Calculated properties

Within r2SCAN + SOC, RbMnH3 in P6_3/mmc is found to have an orbital magnetic moment of manganese with spins along c of 0.009 μ_B and a μ_orb of Mn (spins ∥ b) of 0.004 μ_B.
Within r2SCAN + SOC, YFe4Si2 in Pnnm is found to have a μ_orb of Y (spins ∥ b) of -0.009 μ_B, a μ_orb of Si (spins ∥ b) of -0.003 μ_B, an orbital moment per Y atom (M ∥ a) of -0.011 μ_B and an orbital moment per Si atom (M ∥ a) of -0.002 μ_B.
Within r2SCAN + SOC, FeNi2Au in Pmmm is found to have an orbital magnetic moment of iron with spins along c of 0.058 μ_B, a μ_orb of Fe (spins ∥ b) of 0.048 μ_B and a μ_orb of Ni (spins ∥ b) of 0.053 μ_B.
Within r2SCAN + SOC, ScMnRh6 in P4/mmm is found to have an orbital magnetic moment of manganese with spins along c of 0.020 μ_B and an orbital moment per Mn atom (M ∥ a) of 0.017 μ_B.
Within r2SCAN + SOC, Ti5CrRu4 in P4/mmm is found to have an orbital magnetic moment of chromium with spins along c of -0.010 μ_B and an orbital moment per Cr atom (M ∥ a) of -0.008 μ_B.
Within r2SCAN + SOC, HfFe4Al8 in I4/mmm is found to have an orbital magnetic moment of hafnium with spins along c of -0.024 μ_B, an orbital magnetic moment of iron with spins along c of 0.050 μ_B, an orbital moment per Hf atom (M ∥ a) of -0.034 μ_B and an orbital moment per Fe atom (M ∥ a) of 0.049 μ_B.
Hg2Ru2O7 in Fd-3m was studied in r2SCAN + SOC, where its orbital magnetic moment of ruthenium with spins along c equals -0.011 μ_B and its orbital magnetic moment of ruthenium with spins along [110] equals -0.009 μ_B.
Within r2SCAN + SOC, tetragonal Ca3Mn2O7 is found to have an orbital magnetic moment of manganese with spins along c of -0.016 μ_B and an orbital magnetic moment of manganese with spins along [110] of -0.014 μ_B.
α-MnO2 was studied in r2SCAN + SOC, where its orbital magnetic moment of manganese with spins along c equals -0.012 μ_B.
Within r2SCAN + SOC, Fe2Ni7Zn2 in P-1 is found to have an orbital moment μL of Fe for spins parallel to [1 0.09 −0.94] of 0.053 μ_B and an orbital moment μL of Fe for spins parallel to [1 0.78 0.77] of 0.052 μ_B.
Within r2SCAN + SOC, CaMgCo2Ge2 in P-3m1 is found to have an orbital moment μL of Co for spins parallel to [−0.12 −0.23 1] of 0.065 μ_B.
Pt2NiAl in I4/mmm was studied in r2SCAN + SOC, where its orbital magnetic moment of nickel with spins along c equals 0.018 μ_B, its μ_orb of Pt (spins ∥ b) equals 0.030 μ_B and its μ_orb of Ni (spins ∥ b) equals 0.038 μ_B.
Within r2SCAN + SOC, RbMgVCl6 in C2 is found to have an orbital moment μL of V for spins parallel to [−0.17 0 1] of -0.035 μ_B.
Within r2SCAN + SOC, ZrTiFe in Imma is found to have a μ_orb of Zr (spins ∥ b) of -0.008 μ_B, a μ_orb of Ti (spins ∥ b) of -0.018 μ_B, a μ_orb of Fe (spins ∥ b) of 0.044 μ_B, an orbital magnetic moment of zirconium with spins along c of -0.011 μ_B, an orbital magnetic moment of titanium with spins along c of -0.015 μ_B and an orbital magnetic moment of iron with spins along c of 0.044 μ_B.
FeCuAl2 in Fm-3m was studied in r2SCAN + SOC, where its orbital magnetic moment of iron with spins along c equals 0.041 μ_B and its orbital moment per Fe atom (M ∥ a) equals 0.041 μ_B.
TlMnSnCl5 in C2/c was studied in r2SCAN + SOC, where its orbital moment μL of Mn for spins parallel to [1 0 0.04] equals 0.005 μ_B and its μ_orb of Mn (spins ∥ b) equals 0.005 μ_B.
Ta2CrRu5B2 in P4/mbm was studied in r2SCAN + SOC, where its orbital magnetic moment of chromium with spins along c equals -0.016 μ_B.
Na4Sc3CrO8 in R-3m was studied in r2SCAN + SOC, where its orbital moment μL of Cr for spins parallel to [−0.07 −0.14 1] equals -0.025 μ_B.
MgTiCo2 in Fm-3m was studied in r2SCAN + SOC, where its orbital magnetic moment of cobalt with spins along c equals 0.046 μ_B and its orbital moment per Co atom (M ∥ a) equals 0.048 μ_B.
Ti2Ni3Rh3 in Pmmm was studied in r2SCAN + SOC, where its μ_orb of Ti (spins ∥ b) equals -0.004 μ_B.
MnFeN2 in R3m was studied in r2SCAN + SOC, where its μ_orb of Mn (spins ∥ b) equals -0.012 μ_B, its μ_orb of Fe (spins ∥ b) equals 0.022 μ_B, its orbital moment μL of Mn for spins parallel to [1 0.50 −0.22] equals -0.010 μ_B and its orbital moment μL of Fe for spins parallel to [1 0.50 −0.22] equals 0.024 μ_B.
Within r2SCAN + SOC, V2CrRu3 in Cmmm is found to have an orbital moment per Cr atom (M ∥ a) of -0.004 μ_B and an orbital magnetic moment of chromium with spins along c of 0.009 μ_B.
ScCo4Sb2 in P42/mnm was studied in r2SCAN + SOC, where its orbital magnetic moment of scandium with spins along c equals 0.011 μ_B and its orbital moment per Sc atom (M ∥ a) equals 0.007 μ_B.
Within r2SCAN + SOC, Mn3Rh4Si in I4/mmm is found to have an orbital magnetic moment of rhodium with spins along c of 0.002 μ_B and an orbital moment per Rh atom (M ∥ a) of 0.005 μ_B.
Within r2SCAN + SOC, CoIrCuSi in F-43m is found to have an orbital magnetic moment of cobalt with spins along [1 −1 1] of 0.024 μ_B, an orbital magnetic moment of iridium with spins along [1 −1 1] of -0.024 μ_B, an orbital magnetic moment of silicon with spins along [1 −1 1] of -0.006 μ_B, an orbital magnetic moment of cobalt with spins along [110] of 0.018 μ_B and an orbital magnetic moment of iridium with spins along [110] of 0.019 μ_B.
Within r2SCAN + SOC, La2FeIr2 in Immm is found to have an orbital moment μL of Fe for spins parallel to [1 −0.95 0] of 0.036 μ_B, an orbital moment μL of Ir for spins parallel to [1 −0.95 0] of 0.019 μ_B, an orbital moment μL of Fe for spins parallel to [1 0.52 0] of 0.038 μ_B and an orbital moment μL of Ir for spins parallel to [1 0.52 0] of -0.008 μ_B.
Within r2SCAN + SOC, V4Cr3Fe in P4/mmm is found to have an orbital magnetic moment of iron with spins along c of 0.039 μ_B and an orbital moment per Fe atom (M ∥ a) of 0.038 μ_B.
CuMnTeS in R3m was studied in r2SCAN + SOC, where its μ_orb of Mn (spins ∥ b) equals 0.013 μ_B, its μ_orb of Te (spins ∥ b) equals 0.024 μ_B, its orbital moment μL of Cu for spins parallel to [0.58 0.29 1] equals 0.001 μ_B, its orbital moment μL of Mn for spins parallel to [0.58 0.29 1] equals 0.003 μ_B and its orbital moment μL of Te for spins parallel to [0.58 0.29 1] equals 0.012 μ_B.
MoFe14Al in Cmmm was studied in r2SCAN + SOC, where its orbital magnetic moment of molybdenum with spins along c equals 0.016 μ_B and its μ_orb of Mo (spins ∥ b) equals 0.005 μ_B.
Zr4Fe in I4/m was studied in r2SCAN + SOC, where its orbital magnetic moment of iron with spins along c equals 0.029 μ_B, its orbital moment per Zr atom (M ∥ a) equals -0.010 μ_B and its orbital moment per Fe atom (M ∥ a) equals 0.029 μ_B.
VMnAl in I4mm was studied in r2SCAN + SOC, where its orbital magnetic moment of manganese with spins along c equals 0.012 μ_B and its orbital moment per Mn atom (M ∥ a) equals 0.011 μ_B.
Within r2SCAN + SOC, MnFeCo6 in Amm2 is found to have an orbital moment per Mn atom (M ∥ a) of 0.016 μ_B, an orbital moment per Fe atom (M ∥ a) of 0.053 μ_B, a μ_orb of Mn (spins ∥ b) of 0.015 μ_B and a μ_orb of Fe (spins ∥ b) of 0.052 μ_B.